## In1 S2 Sc1, (11-20) thin film, ca. 7 Å thick, in the ordered crystal's own setting, outermost S sites occupied by O
HSEsol results
electron affinity χ: 3.0 eV

## As2 Cd2 Ra1(11-20) surface (#164), 6.8-Å-thick slab
TM results
electron affinity χ: 3.4 eV

## P1 Rb1 S3(110) surface (#71), 10.7-Å-thick slab
r2SCAN meta-GGA results
electron affinity χ: 3.1 eV

## Ba1 Cu1 La1 S3(010) surface (#11), 8.1-Å-thick slab
BEEF-vdW results
remark: doubtful: the result may have an error that comes from the set-up or the analysis
electron affinity χ: 3.0 eV